| formula | case | method | remark | excess energy over the rutile-type (P42/mnm) bulk crystal [meV per cation] |
|---|---|---|---|---|
| free-standing rutile (P42/mnm) TiO2(001) slab with 16 cation layers | pristine surface | LDA on r²SCAN+rVV10 geometries | not checked against measurements; these methods wrongly put other TiO2 phases below rutile | 267.0 |